Simulation summary

Task: estimate the r²SCAN result for ordered W0.5Mo2.5Al(0 0 1) (space group #115) (outermost layer half a layer of Mo, subsurface Mo2Al).
Answer: perpendicular relaxation of the outermost molybdenum atoms away from the slab's central plane -0.14 Å

Task: estimate the r²SCAN result for a chemically disordered alloy of Lu2Ru1.25Ti0.75O7 (space group #227).
Answer: heat of formation -2.85 eV/atom

Q: What does r²SCAN give for ScSn3(1 1 0) (space group #63) (outermost layer Sn, subsurface Sn, Sn and Sc)?
A: The surface energy is 0.85 J/m².

Task: estimate the r²SCAN result for CaYAgZn(1 0 0) (space group #99) (outermost layer AgZn, subsurface CaY).
Answer: vacuum work function 3.88 eV

Q: What does r²SCAN give for IrGa3(1 0 0) (space group #136) (outermost layer half a layer of Ga, subsurface 2 Ga and Ir)?
A: The directionally averaged tensile surface stress is 1.6 N/m.

Task: estimate the r2SCAN+U result for the (001) surface of TaVO4 (space group C2/m) (ending in 2 O over VO).
Answer: perpendicular relaxation of the outermost oxygen atoms away from the slab's central plane 0.00 Å

Q: What does r2SCAN with HSE06 band edges give for the C_N defect in BaSi7N10 (space group #7) (Wyck. 2a, frac. coords. 0.46 0.46 0.15, most defect-favoring growth limit) (remark: further charges may be stable)?
A: The defect formation enthalpy with the Fermi energy at midgap is 1.36 eV.

Task: estimate the r2SCAN with HSE06 band edges result for the Va_O defect in molybdenum(VI) oxide (space group #176) (Wyckoff site 6h, x = 0.01, y = 0.28, z = 0.25, in equilibrium with the competing phases the compound would decompose into) (remark: further charges may be stable).
Answer: formation energy at the VBM for charge state +2 -2.61 eV, formation energy at the VBM for charge state +1 -0.65 eV and formation energy at the VBM for charge state 0 2.89 eV

Task: estimate the r2SCAN+rVV10 with HSE06 band edges result for Sb on Ge's site in β-GeS2 (space group P21/c) (site 4e at 0.34 0.5 0.7, in the growth that favours it most).
Answer: formation energy at the VBM for charge state +1 -0.42 eV, formation energy at the VBM for charge state 0 1.16 eV and formation energy at the VBM for charge state -1 3.20 eV

Q: What does HSE06 give for orthorhombic thallium(I) iodide(1 1 1) (outermost layer I, subsurface Tl, from the bulk band edges)?
A: The ionization energy is 5.88 eV.
Experimentally, TlI (Cmcm) has an ionisation energy of 5.6 eV (photoelectric emission).

Task: estimate the r²SCAN result for La2MgRuO6(0001) (space group #148) (outermost layer half a layer of Mg, subsurface LaO3).
Answer: surface energy 1.45 J/m²

Task: estimate the HSE06 result for the Cr_In defect in indium tellurate (space group #150) (3f site at (0.71, 0, 0.5)) (remark: further charges may be stable).
Answer: (+2/+1) thermodynamic transition level above the valence band edge 0.42 eV, (+2/+1) thermodynamic transition level below the conduction band edge 2.66 eV, (+1/0) thermodynamic transition level above the valence band edge 1.27 eV and (+1/0) thermodynamic transition level below the conduction band edge 1.82 eV

Q: What does HSE06 give for the (011) surface of Sn(SCN)F (space group Pnma) (ending in S over C, from the bulk band edges)?
A: The conduction band minimum below the vacuum level is 2.75 eV.

Task: estimate the HSE06 result for C on O's site in rhombohedral YOF (space group R-3m) (remark: further charges may be stable).
Answer: zero-phonon transition energy for electron capture by the q = +2 defect 3.32 eV, relaxation energy E_rel (electron capture, initial charge +2) 1.42 eV, avg. phonon energy (e⁻ capture at q = +2) 67 meV, classical CC-diagram barrier to nonradiative electron trapping by a defect of charge +2 0.64 eV, photoluminescence peak energy for radiative recombination of a conduction-band electron with the defect in charge state +2 1.91 eV and emission FWHM at 300 K for electron capture in charge state +2 0.78 eV

Q: What does r2SCAN+rVV10 give for SrLaAgSeS2(0 1 1) (space group #63) (outermost layer Ag, subsurface S)?
A: The height of occupied surface states above the valence-band maximum (VBM) is 0.93 eV and the directionally averaged tensile surface stress is 0.2 N/m.

Task: estimate the r2SCAN with HSE06 band edges result for the H_i defect in Ca2TiO4 (space group #62) (optimal growth conditions for forming the defect).
Answer: defect formation enthalpy with the Fermi energy at midgap 0.99 eV